RPBE//rev-vdW-DF2 gives the reaction Co(tmeda)Cl2(g) + 3 Al(CH3)3(g) → CoAl(s) + 2 AlCl(g) + 13/2 C2H4(g) + 2 HCN(g) + 15/2 H2(g) (tmeda: tetramethylethylenediamine) (remark: this method missed its lab check, putting depositions too far uphill) a ΔEel for the reaction of 8.75 eV, a ΔrG at 200 °C, pi = 1 bar for every gas of -1.58 eV, a ΔrG at 300 °C, pi = 1 bar for every gas of -3.35 eV and a ΔrG at 400 °C, pi = 1 bar for every gas of -5.13 eV.